First-principles data

The (100) surface of YZrBi (I4/mmm) (4.3 Å film) was studied in r2SCAN+SOC (remark: doubtful: it includes the strain energy of another functional's geometry), where its γ$_{surf}$ equals 1.27 J/m2.
Within DFT-r2SCAN, neutral Ca on the Ru site ($\mathrm{Ca_{Ru}}$) in CaRu$_2$O$_6$ (P$\bar{3}$1m, no. 162) (supercell size: 27 atoms) (remark: doubtful: differences from other cells or methods may come from unequal k-meshes, smearings or other settings) is found to have a maximum site-projected spin moment of 1.582 Bohr magnetons.
Within DFT (LDA), Ca$_2$Ag (I4/mcm, no. 140) is found to have a N(E) within ~0.2 eV of E$_F$ of 0.765 states/eV per atom.
Within BEEF-vdW, La$_2$WN$_4$ (Fddd, no. 70) is found to have a CBM effective mass of 0.48 mₑ.